formula  symmetry  system  method  remark  result  experiment
Ca3Mg  Cmcm  +1.5% uniaxial strain along [001]  r²SCAN+rVV10  -  DOS near E_F (about ±0.2 eV) 1.110 states/eV per atom  -
trigonal AuCu2InSn4  P-3m1, #164  -  AM05  -  DOS near E_F (about ±0.2 eV) 0.440 states/eV per atom  -
monoclinic KCoSe2  C2/c, #15  -  GGA-PBEsol  not the ground state  DOS near E_F (about ±0.2 eV) 0.871 states/eV per atom; maximum local spin moment 0.697 μ_B  -
tetragonal Na2TcFCl5  I4mm, #107  -  WC  -  DOS near E_F (about ±0.2 eV) 1.110 states/eV per atom  -
rhombohedral Ag2Zn3In3  R32, #155  on the lattice of Ag2Zn3Al3  HSE  -  DOS near E_F (about ±0.2 eV) 0.116 states/eV per atom  -
orthorhombic LaBi2  Cmmm, #65  -  r²SCAN  -  DOS near E_F (about ±0.2 eV) 0.467 states/eV per atom  -
Mn2Mo2Cr3Ru  Pmmm  at 9 GPa  WC  doubtful  DOS near E_F (about ±0.2 eV) 1.004 states/eV per atom; spin polarization ratio near the Fermi energy 37.22 %; maximum local spin moment 2.662 μ_B  -
tetragonal HfMnIr2Co2Ga2  P-4m2, #115  -  DFT-LDA  -  DOS near E_F (about ±0.2 eV) 0.371 states/eV per atom; spin polarization ratio near the Fermi energy -12.81 %; maximum local spin moment 2.922 μ_B; orbital contribution to the magnetic moment of the most magnetic element 0.055 μ_B  -
bcc Fe  Im-3m  -0.8% uniaxial strain along [111]  LDA+SOC  -  DOS near E_F (about ±0.2 eV) 1.025 states/eV per atom; maximum local spin moment 1.995 μ_B; max. abs. orbital moment on a single atom 0.046 μ_B  unstrained Fe (Im-3m): ordered moment 2.18 μB (for Fe, net of 3d and 4s parts, neutron diffraction)
HfTaGe  I4/mmm  -  LDA (VWN)  -  DOS near E_F (about ±0.2 eV) 0.474 states/eV per atom  -
cubic Mg2NiCd  Fm-3m, #225  -  SCAN  -  DOS near E_F (about ±0.2 eV) 0.379 states/eV per atom; mean carrier speed at the Fermi energy 8.696 10⁵ m/s  -
rhombohedral AgTlO2  R-3m, #166  +3.6% biaxial strain in the (11-20) plane, other dimensions held  DFT-LDA  -  DOS near E_F (about ±0.2 eV) 0.272 states/eV per atom; mean carrier speed at the Fermi energy 2.256 10⁵ m/s; strain energy E_s 34.56 meV/atom; average in-plane stress (tensile positive) 8.848 GPa  -
Pt2Sn3  P21/m  +1.5% biaxial strain in the (010) plane  r²SCAN+rVV10  -  DOS near E_F (about ±0.2 eV) 0.345 states/eV per atom  -
Fe3Co4Sn2  P-3m1  on the lattice of Fe3Co4Ge2  HSE  -  DOS near E_F (about ±0.2 eV) 0.189 states/eV per atom; spin polarization ratio near the Fermi energy -2.34 %; maximum local spin moment 3.344 μ_B  -
rhombohedral Pt3Te2  R32, #155  +1.5% biaxial strain in the (11-20) plane  TPSS  -  DOS near E_F (about ±0.2 eV) 0.318 states/eV per atom  -
VW2Se4Te2  P3m1  -  r²SCAN+rVV10  -  DOS near E_F (about ±0.2 eV) 0.078 states/eV per atom; spin polarization ratio near the Fermi energy -84.60 %; maximum local spin moment 1.100 μ_B  -
orthorhombic Pd3Cu3Au2  Cmmm, #65  -1% biaxial strain in the (001) plane  LAK  -  DOS near E_F (about ±0.2 eV) 0.352 states/eV per atom  -
orthorhombic CaCu3O4  Cmmm, #65  -  optB86b-vdW+SOC  -  DOS near E_F (about ±0.2 eV) 0.330 states/eV per atom; maximum local spin moment 0.164 μ_B; max. abs. orbital moment on a single atom 0.032 μ_B  -
cubic CrCo2Sn  Fm-3m, #225  -  r²SCAN  -  DOS near E_F (about ±0.2 eV) 0.550 states/eV per atom; mean carrier speed at the Fermi energy 2.578 10⁵ m/s; spin polarization ratio near the Fermi energy 67.92 %; Hill shear modulus 90.75 GPa; polycrystalline Young's modulus (Hill) 233.7 GPa; elastic modulus C11 255.9 GPa  -
cubic LaO2  Fm-3m, #225  -  HSE  -  DOS near E_F (about ±0.2 eV) 1.635 states/eV per atom; mean carrier speed at the Fermi energy 1.992 10⁵ m/s  -
Pd7Cu  I4/mmm  on the lattice of Ag7Cu  r²SCAN  -  DOS near E_F (about ±0.2 eV) 1.738 states/eV per atom; Hill shear modulus 24.94 GPa; polycrystalline Young's modulus (Hill) 67.75 GPa; elastic modulus C11 99.79 GPa; elastic modulus C12 65.12 GPa; elastic modulus C13 71.47 GPa  -
cubic TiAg  Pm-3m, #221  -  HSE  -  DOS near E_F (about ±0.2 eV) 0.530 states/eV per atom; spin polarization ratio near the Fermi energy 1.20 %; maximum local spin moment 1.063 μ_B  -
monoclinic HfWS4  C2/m, #12  -  rev-vdW-DF2  -  DOS near E_F (about ±0.2 eV) 0.498 states/eV per atom  -
HfTi3CrC5  R3m  -1.5% biaxial strain in the (0001) plane  r²SCAN  -  DOS near E_F (about ±0.2 eV) 0.269 states/eV per atom; strain energy E_s 8.399 meV/atom; average in-plane stress (tensile positive) -8.702 GPa  -